Q: What does DD-RSH-CAM with spin-orbit coupling give for Ge3SiS8 [P-4]?
A: The calculated energy by which the lowest direct gap exceeds the band gap with the DD-RSH-CAM functional is 0.00 eV.

Task: estimate the DD-RSH-CAM result for Li2CaH4 [Pnma].
Answer: calculated energy by which the lowest direct gap exceeds the band gap with the DD-RSH-CAM functional 0.00 eV

Q: What does DD-RSH-CAM with spin-orbit coupling give for rhombohedral YOF [R-3m]?
A: The calculated energy by which the lowest direct gap exceeds the band gap with the DD-RSH-CAM functional is 0.00 eV.

Task: estimate the DD-RSH-CAM with spin-orbit coupling result for BeSiAsP [Pmm2].
Answer: calculated energy by which the lowest direct gap exceeds the band gap with the DD-RSH-CAM functional 0.17 eV

Task: estimate the DD-RSH-CAM with spin-orbit coupling result for Cs2AlTiO3N [R3].
Answer: calculated energy by which the lowest direct gap exceeds the band gap with the DD-RSH-CAM functional 0.00 eV

Q: What does DD-RSH-CAM with spin-orbit coupling give for ZnSi2S [R3m]?
A: The calculated energy by which the lowest direct gap exceeds the band gap with the DD-RSH-CAM functional is 0.52 eV.

Q: What does DD-RSH-CAM with spin-orbit coupling give for 2H-MoSe2?
A: The calculated energy by which the lowest direct gap exceeds the band gap with the DD-RSH-CAM functional is 0.36 eV.

Task: estimate the DD-RSH-CAM with spin-orbit coupling result for SrSc2O4 [Cmcm].
Answer: calculated energy by which the lowest direct gap exceeds the band gap with the DD-RSH-CAM functional 0.12 eV

Task: estimate the DD-RSH-CAM result for the calcium magnesium phosphide CaMg2P2 [Pnma].
Answer: calculated energy by which the lowest direct gap exceeds the band gap with the DD-RSH-CAM functional 0.27 eV

Q: What does DD-RSH-CAM with spin-orbit coupling give for SrSnV2WO11 [Cc]?
A: The calculated energy by which the lowest direct gap exceeds the band gap with the DD-RSH-CAM functional is 0.08 eV.

Q: What does DD-RSH-CAM with spin-orbit coupling give for Tl2AgAl3Si3O12 [P3]?
A: The calculated energy by which the lowest direct gap exceeds the band gap with the DD-RSH-CAM functional is 0.38 eV.

Task: estimate the DD-RSH-CAM with spin-orbit coupling result for GeOsS [Pmn2_1].
Answer: calculated energy by which the lowest direct gap exceeds the band gap with the DD-RSH-CAM functional 0.36 eV

Q: What does DD-RSH-CAM with spin-orbit coupling give for ternary skutterudite Ge3Ir2Se3?
A: The calculated energy by which the lowest direct gap exceeds the band gap with the DD-RSH-CAM functional is 0.07 eV.

Q: What does DD-RSH-CAM give for NiSi3P4 [I-42m]?
A: The calculated energy by which the lowest direct gap exceeds the band gap with the DD-RSH-CAM functional is 0.10 eV.

Task: estimate the DD-RSH-CAM with spin-orbit coupling result for GaHf2SbO8 [Immm].
Answer: calculated energy by which the lowest direct gap exceeds the band gap with the DD-RSH-CAM functional 0.00 eV

Q: What does DD-RSH-CAM with spin-orbit coupling give for Ca7Pb6La2Ge6Si3O34 [P-6]?
A: The calculated energy by which the lowest direct gap exceeds the band gap with the DD-RSH-CAM functional is 0.00 eV.

Q: What does DD-RSH-CAM with spin-orbit coupling give for the cesium gallium telluride CsGaTe2 [C2/m]?
A: The calculated energy by which the lowest direct gap exceeds the band gap with the DD-RSH-CAM functional is 0.49 eV.

Task: estimate the DD-RSH-CAM result for Be9O6N2 [P6_3/mmc].
Answer: calculated energy by which the lowest direct gap exceeds the band gap with the DD-RSH-CAM functional 0.48 eV

Q: What does DD-RSH-CAM with spin-orbit coupling give for the strontium silver arsenide SrAgAs [P6_3/mmc]?
A: The calculated energy by which the lowest direct gap exceeds the band gap with the DD-RSH-CAM functional is 0.00 eV.

Q: What does DD-RSH-CAM with spin-orbit coupling give for LiGe2Br5 [Imm2]?
A: The calculated energy by which the lowest direct gap exceeds the band gap with the DD-RSH-CAM functional is 0.12 eV.

Q: What does DD-RSH-CAM with spin-orbit coupling give for 2H delafossite CuAlO2?
A: The calculated energy by which the lowest direct gap exceeds the band gap with the DD-RSH-CAM functional is 0.84 eV.

Q: What does DD-RSH-CAM with spin-orbit coupling give for the zinc beryllium oxide ZnBe2O3 [Imm2]?
A: The calculated energy by which the lowest direct gap exceeds the band gap with the DD-RSH-CAM functional is 0.00 eV.

Q: What does DD-RSH-CAM with spin-orbit coupling give for Be2GeSiN4 [I-42m]?
A: The calculated energy by which the lowest direct gap exceeds the band gap with the DD-RSH-CAM functional is 0.00 eV.

Q: What does DD-RSH-CAM with spin-orbit coupling give for CdGeN2 [Pna21]?
A: The calculated energy by which the lowest direct gap exceeds the band gap with the DD-RSH-CAM functional is 0.00 eV.